Calculated properties

According to PET-OMat-S (machine-learned potential), an Al substitutional on Sn (next to 11 Ag and 1 Sn) in Ag8Sn3 [C2/m] (1 in 9) has a substitutional energy of -0.07 eV. At the SevenNet-0 (machine-learned potential) level, Ca3Pd2In3Ge [P-62m] (remark: without LO-TO splitting) shows a highest optical phonon frequency at Γ of 167 1/cm. At the r2SCAN level, the (100) YTi2Ir2 surface [I4/mmm] (8.4 Å film) shows a workfunction of 3.77 eV. At the r2SCAN level, a neutral Fe vacancy defect (site 1 of 5) in strontium hexaferrite (SrFe12O19) (64-atom cell, from the pure elements) (remark: doubtful) shows a ΔE_f of 3.78 eV. According to PBEsol, a neutral B vacancy defect in ScHf2B6 [P-31m] (27-atom cell) (remark: doubtful) has a mean density of states in a window of roughly ±0.4 eV centred on E_F of 0.270 states/eV per atom. According to PBEsol, the (100) Zr2MoGe2 surface [P4/mbm] (13.6 Å film) has a workfunction of 3.99 eV. According to PBEsol, Al substituting for Si in YRh4Si2 [P42/mnm] (1 in 8) has a mean density of states in a window of roughly ±0.4 eV centred on E_F of 0.659 states/eV per atom. According to PBEsol, the (0001) surface of CmCl3 [P63/m] (10.3 Å film) has a conduction band minimum below the vacuum level of 4.37 eV. At the r2SCAN+D3(BJ) level, Al3Ga2N3As2 [C2] shows a calculated E_g of 1.58 eV. According to r2SCAN, the (110) HgSb2 surface [I41/amd] (6.2 Å film) has a workfunction of 4.49 eV. At the HSE06 level, Mn2Cr3AlS8 [R-3m] shows a calculated widest DOS gap near the Fermi level E_F of 1.822 eV, a calculated energy separation between the highest filled and lowest empty states of 1.822 eV and a largest on-site spin moment of 4.391 μ_B. According to PBEsol+DMFT, an O substitutional on F in Rb2NbF6 [P-3m1] (5.56% O) (remark: doubtful: the cells may differ in a second way, such as a distortion that only some of them made, so their differences needn't come from the stated change) has a long-time d-shell moment in the paramagnet (maximum over sites) of 0.014 μ_B and a max. d-shell μ_inst of 1.233 μ_B. According to r2SCAN+D3(BJ)-ATM, the (010) Ti5Nb surface [Amm2] (4.9 Å film) (remark: doubtful: it includes the strain energy of another functional's geometry) has a surface energy of 2.13 J/m². According to PBEsol, a neutral Sn vacancy defect in a sheet of ZrTiSnS6 (36-atom cell) has a thickness excluding van der Waals radii of 3.982 Å, a mean outward NN displacement Δr around the defect of -0.319 Å and a maximum displacement of a host atom from its unrelaxed position of 0.857 Å. At the r2SCAN level, KLiNb2O6 [R3] (remark: doubtful: it includes the strain energy of another functional's geometry) shows a LiNbO3–KNbO3 mixing energy (R-3 endmembers as reference) of 24.46 meV/atom. At the PBEsol+SOC level, FrLiWO4 [I-4] shows a calculated widest DOS gap near the Fermi level E_F of 4.456 eV and a calculated energy separation between the highest filled and lowest empty states of 4.456 eV. According to r2SCAN, a Re substitutional on Fe (next to 8 Fe) in gupeiite (triiron silicide) (1 in 24) has a mean density of states in a window of roughly ±0.4 eV centred on E_F of 0.747 states/eV per atom, a degree of spin polarisation around E_F of -31.51 %, a total spin magnetic moment of the cell of 50.67 μ_B and a largest on-site spin moment of 2.678 μ_B. At the vdW-DF-cx level, Cd2HgSSe2 [P3m1] (remark: doubtful: it includes the strain energy of another functional's geometry) shows a ΔH_f of -0.42 eV atom⁻¹. According to LDA, the (10-10) NiCu surface [P63/mmc] (8.6 Å film) has a workfunction of 5.26 eV. According to PBEsol, a Cd substitutional on Cr in CrRh3 [Pm-3m] (1 in 8) has an a-axis lattice constant of 3.755 Å, an avg. dopant–NN distance (12 neighbors) of 2.737 Å and a per-atom volume change ΔV/V_0 of 1.244 %. At the HISS level, the (11-20) Ni2Sn surface [P63/mmc] (8.5 Å film) shows a mean density of states in a window of roughly ±0.2 eV centred on E_F of 0.416 states/eV per atom. At the AM05 level, ScNbO4 [Cmmm] shows an effective mass of electrons of 0.82 m0. According to PET-OMat-S (machine-learned potential), tribarium tungstate [P21/c] has a VRH shear modulus G of 32.13 GPa, an E_VRH of 86.47 GPa and a Hill-averaged Poisson ratio of 0.346. According to PBEsol, a neutral O self-interstitial in UCdO4 [Cmmm] (24-atom cell) has a maximum displacement of a host atom from its unrelaxed position of 0.690 Å.